Within ωB97X-D3(BJ), gaseous MnCp(CO)2(PH3)⁻ (doublet, in loosely held pieces, anion of: dicarbonyl(cyclopentadienyl)(phosphine)manganese) is found to have a smallest Mn–C separation of 1.762 Å and a Mn–P distance of 4.074 Å.
gaseous MnCp(C2Me2)(CO) (name: (2-butyne)(carbonyl)(cyclopentadienyl)manganese) was studied in ωB97X-D3(BJ) (remark: a ground state's spin is unsure), where its min. Mn-C distance (centre to ligand) equals 1.791 Å, its longest Mn–C distance from the central atom to a ligand equals 2.263 Å, its C-Mn-C2Me2 angle equals 96 degrees, its C–Mn–Cp(centroid) equals 123 ° and its C2Me2-Mn-Cp angle equals 141 degrees.